Relaxed structures from a DFT study of interstitial O near the interface of monoclinic HfO2(001) on amorphous SiO2

They can include metastable forms and reference structures, such as a clean host or a free molecule. Learned potentials proposed many of the starting structures, and made any amorphous part.

A periodic cell (Hf50O179Si39, charge -1, net moment 1 μB), relaxed in r2SCAN:
268
Lattice="11.4649 0 0 0.1224 11.5557 0 0 0 26.6217" pbc="T T T"
O 0.536 4.07 0.04
O 10.51 1.823 0.08
O 2.886 8.624 0.094
O 7.94 8.831 0.112
O 3.463 11.303 0.075
O 1.164 6.72 0.176
O 6.147 4.152 0.276
O 2.779 2.279 0.487
O 9.661 5.289 0.527
O 0.594 9.305 0.496
O 7.457 0.245 0.597
Hf 5.682 11.397 0.702
O 5.447 6.987 0.81
Hf 3.531 6.765 0.987
Hf 10.004 9.015 0.968
Hf 0.788 2.223 1.213
Hf 7.756 4.489 1.215
Hf 9.127 0.79 1.379
Hf 4.735 3.178 1.378
Hf 0.145 5.576 1.577
Hf 2.429 10.087 1.553
O 3.605 4.864 1.727
Hf 6.832 7.979 1.691
O 1.21 0.306 1.755
O 8.322 2.692 1.77
O 5.869 9.719 1.886
O 10.643 7.35 1.978
O 5.49 1.431 2.347
O 7.761 6.153 2.445
O 10.14 10.69 2.362
O 0.926 3.765 2.529
O 3.321 8.353 2.575
O 10.828 1.742 2.722
O 8.633 8.667 2.712
O 6.3 4.006 2.795
O 1.715 6.275 2.784
O 3.883 10.962 2.763
O 8.163 0.571 3.248
O 3.568 2.843 3.23
O 10.356 5.122 3.226
O 1.263 9.73 3.254
O 5.945 7.595 3.536
Hf 0.231 0 3.643
Hf 7.15 2.287 3.68
Hf 2.63 4.604 3.692
Hf 9.516 6.976 3.702
Hf 4.875 9.361 3.778
Hf 3.992 1.035 4.04
Hf 10.875 3.35 4.148
Hf 1.8 7.93 4.132
Hf 8.688 10.32 4.075
Hf 6.321 5.665 4.157
O 1.949 0.782 4.395
O 4.324 5.405 4.435
O 6.685 10.094 4.424
O 8.869 3.038 4.475
O 11.244 7.562 4.54
O 5.88 1.317 5.027
O 10.568 10.553 4.999
O 1.325 3.636 5.087
O 8.245 5.928 5.089
O 3.679 8.24 5.165
O 11.167 1.477 5.322
O 4.386 10.732 5.345
O 6.614 3.766 5.355
O 2.076 6.079 5.399
O 8.959 8.395 5.373
O 3.601 2.035 5.901
O 10.51 4.376 5.945
O 1.383 8.963 5.9
O 8.32 11.356 5.881
O 5.98 6.448 6.058
Hf 1.603 1.728 6.29
Hf 8.489 4.044 6.331
Hf 10.872 8.628 6.339
Hf 6.351 10.957 6.342
Hf 3.939 6.363 6.383
Hf 9.93 0.437 6.703
Hf 5.318 2.752 6.708
Hf 7.725 7.288 6.738
Hf 0.782 5.069 6.782
O 6.367 8.862 6.778
Hf 3.136 9.657 6.753
O 2.122 11.435 7.026
O 8.971 2.253 7.12
O 4.342 4.523 7.122
O 11.317 6.859 7.221
O 6.204 1.093 7.646
O 10.894 10.29 7.561
O 1.661 3.357 7.7
O 8.595 5.63 7.738
O 3.995 7.937 7.792
O 0.116 1.306 7.935
O 4.721 10.526 7.937
O 7.01 3.648 7.974
O 2.44 5.916 8.029
O 9.333 8.167 8.049
O 7.316 10.152 8.058
O 4.273 2.436 8.543
O 1.978 9.288 8.484
O 8.965 0.184 8.586
O 11.167 4.712 8.612
O 6.685 7.033 8.623
Hf 7.904 1.893 8.906
Hf 5.766 8.852 8.914
Hf 1.035 11.081 8.863
Hf 3.322 4.208 8.97
Hf 10.237 6.518 9.082
Hf 4.699 0.586 9.283
Hf 9.131 9.83 9.341
Hf 0.158 2.898 9.362
Hf 7.11 5.215 9.399
Hf 2.511 7.563 9.434
O 2.684 0.227 9.671
O 5.105 4.928 9.845
O 9.635 2.476 9.87
O 0.536 7.106 9.905
O 11.119 10.118 10.119
O 6.591 0.859 10.226
O 7.391 9.078 10.197
O 2.019 3.171 10.295
O 8.958 5.336 10.343
O 4.43 7.763 10.392
O 0.439 0.976 10.52
O 7.313 3.308 10.526
O 5.18 10.262 10.52
O 2.832 5.601 10.621
O 9.704 7.819 10.806
O 4.302 1.609 11.071
O 2.081 8.883 11.073
O 8.873 10.958 11.13
O 11.259 3.878 11.261
Hf 2.29 1.201 11.511
Hf 9.204 3.648 11.577
Hf 4.725 5.955 11.605
O 6.726 6.2 11.561
Hf 0.094 8.245 11.695
Hf 6.123 2.176 11.771
Hf 7.062 10.343 11.775
Hf 10.696 11.526 11.755
Hf 3.825 9.49 11.851
Hf 1.556 4.599 12.02
O 3.022 11.162 12.375
O 5.005 3.852 12.46
O 1.464 6.883 12.535
Hf 8.418 7.077 12.473
O 10.998 9.855 12.662
O 9.618 1.641 12.774
O 2.53 2.894 12.838
O 7.724 8.86 12.801
O 7.177 0.667 12.903
O 7.608 3.08 13.033
O 3.982 7.769 12.998
O 0.645 0.641 13.11
O 9.384 4.975 13.068
O 5.415 10.473 13.139
O 3.308 5.423 13.252
O 10.505 7.117 13.272
Si 3.996 3.106 13.516
O 4.768 1.597 13.605
Si 8.236 1.707 13.631
Si 2.71 6.904 13.565
O 0.499 4.806 13.667
Si 10.605 5.599 13.96
O 1.556 9.8 14.243
Si 4.99 0.054 14.251
Si 0.762 11.259 14.417
O 8.093 6.807 14.458
O 3.892 3.54 15.03
O 10.72 10.983 15.013
O 2.272 7.39 15.054
O 3.865 11.089 15.091
O 8.184 1.678 15.26
O 6.1 0.24 15.405
Si 1.571 8.78 15.516
O 10.41 5.346 15.561
O 8.915 9.074 15.626
O 1.425 0.383 15.697
Si 8.22 7.604 15.828
O 11.492 8.62 15.951
Si 10.317 9.754 16
Si 6.875 1.385 16.22
Si 2.821 11.126 16.298
O 5.986 2.74 16.43
Si 4.594 3.587 16.466
O 6.754 7.787 16.465
O 2.404 9.586 16.667
O 4.776 5.159 16.783
O 9.041 6.864 17.049
Si 10.268 5.819 17.095
O 3.509 2.965 17.483
O 10.255 10.352 17.49
O 3.324 0.312 17.58
O 0.174 6.537 17.577
O 7.21 0.786 17.688
O 4.552 7.716 17.686
Si 6.068 8.319 17.804
O 6.319 9.906 17.845
Si 4.209 6.144 17.94
O 2.635 5.958 18.148
O 10.036 4.658 18.25
Si 3.049 1.704 18.364
O 1.48 1.766 18.718
Si 7.036 11.084 18.693
Si 1.218 6.355 18.786
Si 10.071 10.592 19.059
O 6.633 7.738 19.225
O 5 5.665 19.267
O 8.471 10.685 19.357
O 10.74 0.383 19.462
O 1.357 7.723 19.617
O 3.975 1.739 19.673
Si 10.721 4.384 19.725
O 0.668 5.182 19.756
Si 0.378 1.481 19.874
O 10.762 9.385 19.902
O 5.949 11.388 19.85
O 11.004 2.838 20.059
Si 6.146 6.455 20.078
O 7.399 5.489 20.341
O 1.829 10.14 20.441
Si 0.744 8.924 20.48
Si 4.825 0.797 20.665
O 9.807 4.893 20.963
O 1.193 1.007 21.215
O 3.692 0.001 21.545
O 5.846 1.729 21.488
O 5.465 6.835 21.509
Si 8.334 5.033 21.577
Si 2.21 11.242 21.584
O 5.215 4.202 21.976
O 0.572 8.477 22.033
O 7.747 3.607 22.148
Si 6.245 3.01 22.366
Si 5.029 5.699 22.579
O 8.298 6.196 22.728
O 1.734 10.602 23.017
O 3.54 5.84 23.119
Si 0.76 9.324 23.399
O 6.058 2.474 23.89
O 6.001 5.801 23.87
O 10.782 9.8 23.924
Si 7.382 6.591 24.025
O 10.128 0.686 24.306
O 7.09 8.151 24.276
O 11.262 2.962 24.396
O 1.698 4.7 24.356
O 8.281 10.384 24.481
O 3.538 1.41 24.571
Si 3.213 5.177 24.575
O 1.351 8.399 24.583
O 10.684 5.47 24.743
Si 9.809 10.748 24.782
Si 4.806 2.42 24.895
O 4.125 3.874 24.913
Si 0.327 4.345 25.056
Si 11.107 1.586 25.184
O 8.13 6.008 25.345
Si 7.269 9.408 25.305
O 1.136 1.023 25.632
O 3.464 6.211 25.729
O 5.939 10.196 25.716
Si 9.688 6.204 25.78
Si 2.764 1.067 25.961
O 10.135 7.718 25.978
Si 1.388 8.208 26.186
O 5.22 1.818 26.359
O 9.981 10.752 26.395

A periodic cell (Hf50O179Si39), relaxed in r2SCAN:
268
Lattice="11.4649 0 0 0.1224 11.5557 0 0 0 26.6217" pbc="T T T"
O 0.529 4.08 0.037
O 10.49 1.842 0.077
O 2.879 8.64 0.085
O 7.937 8.85 0.113
O 3.446 11.316 0.072
O 1.17 6.729 0.191
O 6.128 4.164 0.282
O 2.768 2.291 0.493
O 9.651 5.295 0.538
O 0.585 9.309 0.496
O 7.442 0.274 0.565
Hf 5.671 11.41 0.67
O 5.466 7.006 0.765
Hf 3.552 6.783 0.946
Hf 9.996 9.019 0.964
Hf 0.772 2.233 1.206
Hf 7.74 4.506 1.213
Hf 9.111 0.794 1.359
Hf 4.71 3.193 1.367
Hf 2.405 10.099 1.54
Hf 0.136 5.582 1.574
O 3.599 4.901 1.738
Hf 6.828 7.997 1.683
O 1.186 0.313 1.758
O 8.304 2.705 1.777
O 5.854 9.734 1.877
O 10.634 7.357 1.991
O 5.464 1.452 2.342
O 10.125 10.701 2.374
O 0.914 3.773 2.53
O 7.75 6.165 2.458
O 3.298 8.358 2.566
O 10.81 1.749 2.723
O 8.622 8.672 2.719
O 6.292 4.025 2.803
O 1.676 6.28 2.816
O 3.856 10.973 2.756
O 8.117 0.563 3.209
O 3.539 2.863 3.218
O 10.338 5.122 3.233
O 1.247 9.738 3.261
O 5.904 7.594 3.509
Hf 0.208 0.004 3.64
Hf 7.145 2.3 3.655
Hf 2.617 4.627 3.692
Hf 9.507 6.976 3.699
Hf 4.842 9.365 3.743
Hf 3.953 1.061 4.008
Hf 10.867 3.352 4.143
Hf 1.781 7.939 4.129
Hf 8.674 10.335 4.064
Hf 6.316 5.684 4.161
O 1.929 0.796 4.39
O 6.664 10.074 4.422
O 8.859 3.018 4.489
O 4.324 5.397 4.463
O 11.23 7.566 4.554
O 5.853 1.326 5.013
O 10.544 10.544 5.022
O 1.313 3.637 5.089
O 8.242 5.91 5.108
O 3.667 8.253 5.165
O 11.149 1.464 5.33
O 4.356 10.746 5.324
O 6.605 3.773 5.37
O 2.072 6.08 5.413
O 8.943 8.383 5.396
O 8.284 11.445 5.811
O 3.591 2.044 5.898
O 1.371 8.966 5.915
O 10.501 4.363 5.954
O 5.98 6.545 6.055
Hf 6.275 11.077 6.225
Hf 1.588 1.729 6.286
Hf 8.488 4.008 6.337
Hf 10.865 8.61 6.35
Hf 3.93 6.365 6.381
Hf 9.899 0.409 6.698
Hf 5.301 2.776 6.716
Hf 0.778 5.053 6.783
Hf 7.775 7.232 6.757
O 6.429 8.908 6.846
Hf 3.124 9.656 6.752
O 2.126 11.437 7.031
O 4.36 4.544 7.143
O 8.986 2.233 7.153
O 11.322 6.841 7.229
O 6.191 1.09 7.642
O 7.253 9.862 7.643
O 10.861 10.269 7.612
O 1.656 3.34 7.705
O 8.597 5.602 7.752
O 3.996 7.939 7.788
O 0.093 1.281 7.946
O 4.758 10.512 7.926
O 7.011 3.626 7.99
O 2.437 5.909 8.042
O 9.361 8.135 8.061
O 8.796 0.063 8.515
O 4.268 2.438 8.545
O 1.988 9.287 8.497
O 11.163 4.69 8.619
O 6.701 7.038 8.646
Hf 7.901 1.869 8.914
Hf 1.061 11.092 8.871
Hf 3.317 4.21 8.985
Hf 5.694 8.813 8.966
Hf 10.25 6.493 9.097
Hf 4.694 0.59 9.28
Hf 0.156 2.88 9.372
Hf 7.105 5.204 9.427
Hf 9.288 9.803 9.364
Hf 2.502 7.553 9.45
O 2.693 0.235 9.665
O 9.634 2.413 9.883
O 5.103 4.908 9.861
O 0.54 7.087 9.927
O 7.409 9.274 10.016
O 6.585 0.829 10.24
O 11.191 10.111 10.163
O 2.018 3.171 10.301
O 8.965 5.333 10.368
O 4.449 7.753 10.385
O 0.455 0.97 10.538
O 7.319 3.288 10.534
O 5.153 10.244 10.518
O 2.841 5.602 10.644
O 9.705 7.852 10.786
O 4.308 1.609 11.068
O 2.103 8.846 11.098
O 8.936 10.966 11.133
O 11.255 3.86 11.262
Hf 2.305 1.2 11.526
O 6.728 6.165 11.54
Hf 9.21 3.622 11.591
Hf 4.725 5.917 11.639
Hf 0.108 8.231 11.725
Hf 7.077 10.396 11.707
Hf 6.127 2.17 11.789
Hf 10.732 11.531 11.811
Hf 3.844 9.473 11.887
Hf 1.553 4.588 12.037
O 3.025 11.145 12.362
O 5.012 3.848 12.48
Hf 8.422 7.046 12.459
O 1.469 6.865 12.568
O 7.657 8.817 12.64
O 11.009 9.836 12.689
O 9.636 1.645 12.8
O 2.539 2.885 12.842
O 7.202 0.663 12.899
O 7.609 3.07 13.042
O 4.005 7.718 12.994
O 0.682 0.648 13.137
O 9.376 4.942 13.084
O 5.439 10.486 13.116
O 10.502 7.081 13.243
O 3.302 5.392 13.28
Si 3.997 3.097 13.538
O 4.777 1.589 13.604
Si 2.721 6.882 13.592
Si 8.248 1.705 13.652
O 0.49 4.776 13.672
Si 10.598 5.573 13.968
Si 5.017 0.045 14.255
O 1.587 9.81 14.262
O 8.095 6.842 14.433
Si 0.81 11.276 14.453
O 10.763 11.007 15.033
O 3.881 3.507 15.053
O 2.299 7.398 15.071
O 3.901 11.052 15.09
O 8.197 1.679 15.276
O 6.126 0.243 15.402
Si 1.597 8.789 15.537
O 10.406 5.347 15.566
O 8.944 9.093 15.573
O 1.485 0.4 15.717
Si 8.238 7.633 15.812
O 11.513 8.632 15.955
Si 10.336 9.767 16.001
Si 6.885 1.387 16.237
Si 2.873 11.124 16.316
O 5.995 2.743 16.43
O 6.774 7.817 16.448
Si 4.601 3.586 16.483
O 2.428 9.594 16.688
O 4.778 5.165 16.764
O 9.066 6.898 17.028
Si 10.278 5.836 17.1
O 3.53 2.977 17.519
O 10.237 10.345 17.492
O 3.391 0.324 17.579
O 0.196 6.537 17.567
O 7.208 0.79 17.704
O 4.574 7.716 17.676
Si 6.086 8.323 17.8
Si 4.226 6.146 17.935
O 6.326 9.911 17.851
O 2.653 5.966 18.155
O 10.031 4.685 18.259
Si 3.074 1.702 18.381
O 1.499 1.731 18.71
Si 7.037 11.085 18.71
Si 1.231 6.36 18.786
Si 10.071 10.592 19.065
O 5.031 5.655 19.248
O 6.661 7.729 19.211
O 8.473 10.69 19.37
O 10.746 0.38 19.457
O 1.361 7.728 19.617
O 3.981 1.737 19.7
Si 10.73 4.389 19.725
O 0.676 5.189 19.754
Si 0.389 1.476 19.867
O 10.763 9.383 19.9
O 5.947 11.379 19.866
O 11.023 2.84 20.031
Si 6.17 6.449 20.067
O 7.422 5.487 20.346
O 1.83 10.141 20.45
Si 0.745 8.925 20.482
Si 4.829 0.788 20.686
O 9.823 4.879 20.978
O 1.194 1.01 21.217
O 5.857 1.715 21.508
O 5.475 6.83 21.492
Si 8.348 5.025 21.586
Si 2.208 11.244 21.592
O 3.814 11.552 21.565
O 5.225 4.197 21.968
O 0.563 8.48 22.035
O 7.756 3.601 22.156
Si 6.253 3.007 22.367
Si 5.034 5.697 22.561
O 8.306 6.184 22.742
O 1.724 10.606 23.025
O 3.539 5.833 23.093
Si 0.752 9.326 23.399
O 6.053 2.488 23.898
O 5.991 5.806 23.863
O 10.777 9.802 23.939
Si 7.377 6.585 24.026
O 10.12 0.693 24.308
O 1.686 4.719 24.349
O 7.095 8.148 24.278
O 11.254 2.975 24.391
O 8.274 10.393 24.483
O 3.522 1.424 24.567
Si 3.206 5.186 24.551
O 1.338 8.393 24.582
O 10.672 5.478 24.749
Si 9.802 10.756 24.783
Si 4.793 2.432 24.886
O 4.109 3.885 24.919
Si 0.319 4.356 25.05
Si 11.092 1.602 25.18
Si 7.265 9.41 25.296
O 8.113 6.008 25.361
O 1.12 1.046 25.647
O 3.459 6.23 25.701
O 5.93 10.194 25.709
Si 9.673 6.204 25.785
Si 2.752 1.083 25.957
O 10.125 7.717 25.993
Si 1.381 8.212 26.182
O 5.199 1.829 26.356
O 9.97 10.764 26.402

A periodic cell (Hf50O179Si39, charge -2), relaxed in r2SCAN:
268
Lattice="11.4649 0 0 0.1224 11.5557 0 0 0 26.6217" pbc="T T T"
O 0.543 4.059 0.043
O 10.529 1.804 0.083
O 2.894 8.609 0.103
O 7.945 8.813 0.111
O 3.479 11.289 0.076
O 1.164 6.712 0.164
O 6.165 4.143 0.268
O 2.788 2.267 0.477
O 9.671 5.282 0.516
O 0.604 9.3 0.499
O 7.471 0.216 0.627
Hf 5.69 11.384 0.735
O 5.439 6.97 0.843
Hf 3.521 6.75 1.018
Hf 10.012 9.009 0.973
Hf 0.804 2.212 1.221
Hf 7.771 4.476 1.215
Hf 9.142 0.782 1.397
Hf 4.756 3.167 1.384
Hf 0.154 5.569 1.58
Hf 2.451 10.075 1.568
O 3.611 4.837 1.717
Hf 6.84 7.962 1.702
O 1.232 0.299 1.754
O 8.338 2.679 1.761
O 5.885 9.703 1.897
O 10.651 7.341 1.968
O 5.511 1.416 2.346
O 7.775 6.141 2.432
O 10.155 10.678 2.354
O 0.939 3.756 2.528
O 3.341 8.345 2.585
O 10.843 1.732 2.72
O 8.645 8.661 2.707
O 6.31 3.989 2.785
O 1.743 6.267 2.763
O 3.911 10.95 2.766
O 3.588 2.827 3.231
O 10.374 5.119 3.221
O 8.204 0.576 3.283
O 1.279 9.722 3.251
O 5.984 7.592 3.562
Hf 0.371 11.549 3.648
Hf 7.16 2.279 3.696
Hf 2.642 4.585 3.693
Hf 9.525 6.973 3.705
Hf 4.908 9.353 3.814
Hf 4.018 1.016 4.061
Hf 1.817 7.921 4.14
Hf 8.696 10.304 4.089
Hf 10.886 3.344 4.154
Hf 6.329 5.642 4.157
O 1.966 0.769 4.397
O 4.327 5.407 4.412
O 6.704 10.117 4.427
O 8.882 3.052 4.462
O 11.258 7.555 4.53
O 5.896 1.321 5.028
O 10.586 10.55 4.984
O 1.338 3.634 5.086
O 8.251 5.929 5.07
O 3.691 8.225 5.167
O 11.184 1.478 5.315
O 6.628 3.752 5.343
O 8.973 8.393 5.349
O 2.085 6.074 5.391
O 4.403 10.728 5.357
O 3.611 2.031 5.901
O 10.52 4.376 5.943
O 1.397 8.954 5.891
O 8.352 11.262 5.952
O 5.987 6.349 6.066
Hf 1.618 1.724 6.296
Hf 8.493 4.061 6.328
Hf 10.877 8.641 6.333
Hf 3.953 6.359 6.387
Hf 6.397 10.863 6.435
Hf 9.956 0.441 6.714
Hf 5.332 2.733 6.707
Hf 7.674 7.324 6.712
O 6.331 8.823 6.707
Hf 0.789 5.079 6.783
Hf 3.152 9.653 6.758
O 2.14 11.436 7.027
O 8.964 2.253 7.09
O 4.331 4.503 7.113
O 11.312 6.87 7.212
O 10.961 10.303 7.521
O 6.21 1.089 7.649
O 1.667 3.367 7.698
O 8.596 5.642 7.724
O 3.995 7.926 7.797
O 0.144 1.324 7.925
O 4.704 10.521 7.947
O 7.017 3.645 7.963
O 2.443 5.917 8.021
O 9.312 8.204 8.033
O 7.255 10.27 8.325
O 4.278 2.426 8.546
O 1.983 9.289 8.479
O 9.084 0.235 8.605
O 11.172 4.731 8.609
O 6.69 7.034 8.609
Hf 7.921 1.874 8.895
Hf 5.816 8.871 8.9
Hf 1.028 11.074 8.862
Hf 3.328 4.202 8.961
Hf 10.227 6.544 9.064
Hf 4.722 0.573 9.288
Hf 8.998 9.851 9.337
Hf 0.16 2.912 9.355
Hf 7.12 5.211 9.367
Hf 2.517 7.567 9.425
O 2.691 0.215 9.684
O 5.111 4.942 9.837
O 9.637 2.515 9.859
O 0.531 7.13 9.884
O 11.098 10.129 10.109
O 6.593 0.9 10.23
O 2.019 3.173 10.293
O 8.951 5.349 10.321
O 7.365 8.949 10.321
O 4.414 7.767 10.41
O 0.436 0.991 10.506
O 7.315 3.329 10.522
O 5.19 10.275 10.537
O 2.824 5.599 10.606
O 9.706 7.808 10.813
O 4.301 1.612 11.077
O 2.068 8.917 11.057
O 8.827 10.966 11.125
O 11.258 3.895 11.258
Hf 2.288 1.204 11.499
Hf 9.198 3.677 11.563
Hf 4.726 5.979 11.586
O 6.718 6.221 11.596
Hf 11.549 8.277 11.667
Hf 10.672 11.53 11.711
Hf 6.122 2.198 11.762
Hf 3.807 9.511 11.841
Hf 7.047 10.322 11.811
Hf 1.553 4.612 12.006
O 3.02 11.183 12.403
O 4.994 3.859 12.454
O 1.456 6.907 12.504
Hf 8.404 7.127 12.463
O 10.979 9.881 12.655
O 9.602 1.648 12.755
O 2.517 2.905 12.84
O 7.154 0.684 12.907
O 7.764 8.909 12.898
O 7.607 3.101 13.033
O 9.381 5.016 13.046
O 3.959 7.816 13.015
O 0.616 0.642 13.088
O 3.304 5.452 13.232
O 5.403 10.47 13.157
O 10.502 7.16 13.284
Si 3.986 3.112 13.506
Si 2.693 6.926 13.544
O 4.746 1.604 13.623
Si 8.226 1.719 13.617
O 0.496 4.841 13.657
Si 10.6 5.635 13.944
O 1.528 9.79 14.228
Si 4.968 0.06 14.253
Si 0.727 11.247 14.382
O 8.09 6.81 14.464
O 3.901 3.581 15.015
O 2.237 7.381 15.043
O 10.692 10.976 15.01
O 3.856 11.079 15.106
O 8.174 1.685 15.251
O 6.082 0.245 15.408
O 10.405 5.36 15.549
Si 1.538 8.771 15.499
O 1.396 0.373 15.667
O 8.882 9.082 15.679
Si 8.202 7.6 15.833
O 11.46 8.61 15.939
Si 10.299 9.755 16.003
Si 6.868 1.388 16.208
Si 2.782 11.116 16.282
O 5.976 2.74 16.436
Si 4.585 3.588 16.457
O 6.732 7.771 16.474
O 2.364 9.578 16.655
O 4.776 5.151 16.814
Si 10.253 5.819 17.082
O 9.016 6.849 17.058
O 3.485 2.948 17.45
O 10.283 10.36 17.496
O 3.268 0.295 17.58
O 0.148 6.547 17.584
O 7.212 0.785 17.677
O 4.529 7.719 17.69
Si 6.046 8.319 17.804
O 6.304 9.906 17.841
Si 4.188 6.147 17.948
O 2.612 5.955 18.135
O 10.034 4.645 18.234
Si 3.025 1.699 18.346
O 1.46 1.784 18.72
Si 7.031 11.085 18.678
Si 1.2 6.359 18.781
Si 10.07 10.592 19.06
O 6.604 7.748 19.234
O 4.956 5.685 19.295
O 8.465 10.676 19.342
O 10.726 0.387 19.478
O 3.966 1.737 19.647
O 1.351 7.725 19.615
Si 10.708 4.386 19.714
O 0.654 5.186 19.753
O 5.95 11.397 19.841
Si 0.366 1.488 19.879
O 10.756 9.388 19.913
O 10.99 2.843 20.069
Si 6.119 6.466 20.089
O 7.372 5.494 20.333
O 1.823 10.145 20.434
Si 0.742 8.925 20.481
Si 4.818 0.806 20.645
O 9.786 4.904 20.942
O 1.189 1.012 21.214
O 3.688 0.007 21.528
O 5.832 1.746 21.467
O 5.459 6.845 21.529
Si 8.316 5.041 21.565
Si 2.207 11.246 21.578
O 5.207 4.21 21.983
O 0.586 8.473 22.033
O 7.737 3.612 22.136
Si 6.235 3.014 22.362
Si 5.027 5.705 22.597
O 8.289 6.206 22.711
O 1.739 10.602 23.009
O 3.541 5.847 23.14
Si 0.768 9.323 23.401
O 6.061 2.461 23.879
O 6.01 5.795 23.877
O 10.783 9.796 23.907
Si 7.388 6.595 24.024
O 10.135 0.677 24.305
O 7.086 8.152 24.275
O 11.272 2.948 24.401
O 1.709 4.681 24.361
O 8.285 10.375 24.479
O 3.553 1.396 24.572
Si 3.22 5.167 24.594
O 1.364 8.407 24.586
O 10.698 5.459 24.737
Si 9.813 10.738 24.78
Si 4.818 2.407 24.9
O 4.139 3.863 24.903
Si 0.335 4.332 25.061
Si 11.121 1.568 25.188
O 8.149 6.007 25.328
Si 7.272 9.404 25.315
O 1.15 0.996 25.615
O 3.471 6.194 25.75
O 5.947 10.196 25.726
Si 9.704 6.202 25.775
Si 2.775 1.049 25.961
O 10.147 7.717 25.965
Si 1.396 8.205 26.192
O 5.238 1.809 26.36
O 9.992 10.738 26.387
